Computed values

Task: estimate the GGA-PBEsol result for NiAgIn2 [Imm2] (remark: without LO-TO splitting).
Answer: highest zone-center phonon frequency 237 cm-1

Task: estimate the r2SCAN meta-GGA result for a P_O center in Gd2O3 [#206] (substituted fraction x = 1/24).
Answer: substitution energy 6.9 eV

Task: estimate the GGA-PBEsol result for the (10-11) surface of Mo2Al [P-3m1] (11.0 Å film).
Answer: surface energy 2.6 J/m2

Q: What does HSE12s give for a (100) slab of RuIn3 [#136] (14.0 Å thin film)?
A: The theoretical band gap is 0.0 eV.

Task: estimate the r2SCAN meta-GGA result for the (100) surface of Cu2SiSe3 [Cmc21] (17.2 Å film).
Answer: surface energy 0.2 J/m2

Task: estimate the OFR2 result for a V_Zr⁰ center (site 3 of 3) in Hf2Zr5C7 [#166] (42-atom supercell, referenced to the pure elements) (remark: doubtful: it includes the strain energy of another functional's geometry).
Answer: formation energy 9.4 eV

Task: estimate the r2SCAN meta-GGA result for a (110) slab of AgAt [#216] (11.7 Å thin film) (remark: doubtful: the cells may differ in a second way, such as a distortion that only some of them made, so their differences needn't come from the stated change).
Answer: electron affinity 4.5 eV

Q: What does HSE06 hybrid DFT give for rock salt HfN?
A: The density of states within about 0.4 eV of the Fermi level is 0.262 states/eV per atom.